At the r2SCAN meta-GGA level, an O atom (bonded to 1 In and 3 Zn at 1.98 to 2.06 Å) in a-InGaZnO4 (cooling rate 3 K/ps) (non-defective cell, melt-quench realization 2) (remark: such values missed their lab check; a learned potential made the glass) shows a quadrupole coupling C_Q of ¹⁷O of -2.71 MHz and a field-gradient asymmetry η of 0.70.